DFT results

A loss peak (mostly the O-H stretch of weakly hydrogen-bonded OH bonded to Si; the lower in wavenumber of 2 such) in the infrared difference spectrum (after less before, reacting groups only, field normal to the surface, 20 cm-1 line width) of the step Hf-O-H* + HfCl4 → Hf-O-HfCl3* + HCl (earlier: HfCl4 binds at O-H and loses Cl as HCl, then H2O replaces the grafted group's Cl with OH, releasing HCl (three times)) on low-cristobalite SiO<sub>2</sub>(101) (single-silanol coverage: 4.9 nm⁻²) (1.6 nm² cell) was studied in r2SCAN+rVV10 (remark: not checked against measurements; the product may have lower forms), where its infrared (IR) absorption intensity lost per simulation cell, as for one line of the same height equals 7.9 km/mol.
An O atom (bonded to 2 In, 1 Ga and 1 Zn; 3.19 Å from the defect) at an O vacancy holding one H (charge +1; as H on metal; the missing O was bonded to 3 In and 1 Ga; nearest metals In at 2.1 Å, In at 2.2 Å, Ga at 2.3 Å, In at 2.3 Å and Ga at 3.3 Å) in non-crystalline InGaZnO<sub>4</sub> was studied in r2SCAN meta-GGA (remark: such values missed their lab check; a learned potential made the glass), where its ¹⁷O NMR quadrupolar coupling parameter C_Q equals -1.61 MHz and its asymmetry η<sub>Q</sub> of the quadrupole coupling tensor equals 0.66.
Within r2SCAN+rVV10, Sc-doped wurtzite GaN with Sc on 41.7% of cation sites ((0001) film at -2% biaxial strain, one quasi-random Ga28Sc20N48 cell, lowest unconstrained path found for polarization reversal in 48 formula units) is found to have a V<sub>TS</sub> per cation of 25.15 Å³, a saddle-point c/a ratio of 1.667 and a computed E<sub>g</sub> (at the transition state) of 2.94 eV.
4 ML MoS<sub>2</sub> with layer sequence (AbA)(BcB)(CaC)(AbA) (sites lettered from the bottom, anions in capitals, doped by two symmetric gates, carriers at 300 K, atoms held fixed) was studied in rev-vdW-DF2 with spin-orbit coupling (remark: not checked against measurements), where its fraction of holes in layer 3 from the bottom at p = 1×10¹³ cm⁻² equals 0.46, its fraction of holes in layer 4 from the bottom at p = 1×10¹³ cm⁻² equals 0.21, its fraction of holes in layer 1 from the bottom at p = 0.3×10¹³ cm⁻² equals 0.04, its fraction of holes in layer 2 from the bottom at p = 0.3×10¹³ cm⁻² equals 0.26, its fraction of holes in layer 3 from the bottom at p = 0.3×10¹³ cm⁻² equals 0.49 and its fraction of holes in layer 4 from the bottom at p = 0.3×10¹³ cm⁻² equals 0.20.
Within optB88-vdW//rev-vdW-DF2, AlHI2 adsorbed on Al-terminated RuAl(100) (remark: the same calculation in rev-vdW-DF2 missed its lab check on binding energies) is found to have a Gibbs adsorption energy within the harmonic approximation at 200 °C and 10 Pa of -1.39 eV, a Gibbs adsorption energy within the harmonic approximation at 300 °C and 10 Pa of -1.11 eV and a Gibbs adsorption energy within the harmonic approximation at 400 °C and 10 Pa of -0.83 eV.
the gas-phase EI fragmentation pathway WCl<sub>3</sub>(NH<sub>2</sub>) + e⁻ → WCl<sub>2</sub>(NH<sub>2</sub>) + Cl⁺ + 2e⁻ was studied in CCSD(T)//ωB97X-D3(BJ) (remark: not checked against measurements), where its thermodynamic threshold energy at 0 K equals 16.58 eV.
Within r2SCAN+rVV10//rev-vdW-DF2, the splitting of surface-bound HCHO into surface-bound CH<sub>2</sub> and one oxygen adatom on the (001) face of beta-Mo<sub>2</sub>N terminated by molybdenum and nitrogen (remark: not checked against measurements) is found to have a reaction energy E<sub>rxn</sub>, non-interacting separate adsorbates of -0.49 eV.
Within transition-state theory on rev-vdW-DF2//r2SCAN+rVV10, the etch step (*Si)3Si• + CF4(g) → (*Si)3SiF + CF3(g) (the dangling bond taking F from CF4) on Si(111) capped by a monolayer of F, one on each topmost Si (1.15 nm² cell) (remark: r2SCAN+rVV10 missed its lab check on barriers; semilocal DFT tends to lower or remove radicals' barriers) is found to have a log10 of the rate per empty site in s⁻¹ for gas-phase reactant at 1 Torr crossing the barrier at 25 °C of -10.2, a log10 of the rate per empty site in s⁻¹ for gas-phase reactant at 1 Torr crossing the barrier at 250 °C of -4.3, a log10 of the rate per empty site in s⁻¹ for gas-phase reactant at 1 Torr crossing the barrier at 600 °C of -0.9 and a base-10 logarithm of the forward rate constant in s⁻¹ at 25 °C, with the adsorbed state as the initial state of -1.8.
Within rev-vdW-DF2, molybdenum adatom on free-standing single-layer 1T-PtS<sub>2</sub> (remark: the same atoms are lower as another defect; not checked against measurements) is found to have a binding energy of the free neutral atom to the sheet (positive if bound) of 3.81 eV.
an isolated pair of neutral Ru and Cd atoms (lowest electronic state found, relative to the separate atoms) was studied in scalar-relativistic CCSD(T) (remark: not checked against measurements), where its interaction energy at a separation of 0.4 Å equals 5734.7 eV, its interaction energy at a separation of 0.45 Å equals 4101.3 eV, its interaction energy at a separation of 0.5 Å equals 3035.0 eV, its interaction energy at a separation of 0.6 Å equals 1736.9 eV, its interaction energy at a separation of 0.7 Å equals 1002.3 eV and its interaction energy at a separation of 0.8 Å equals 582.9 eV.
the reaction GeFBr<sub>2</sub>(g) + e⁻ → GeFBr⁺(g) + Br⁻(g) + e⁻ was studied in r2SCAN-D4//ωB97X-D3(BJ) (remark: not checked against measurements), where its thermodynamic threshold energy at 0 K equals 8.48 eV.
the gas-phase dissociative ionization e⁻ + Ti(NCO)4 → Ti(NCO)3⁺ + NCO + 2 e⁻ was studied in B2GP-PLYP-D3(BJ)//ωB97X-D3(BJ) (remark: not checked against measurements), where its thermodynamic threshold energy at 0 K equals 12.47 eV.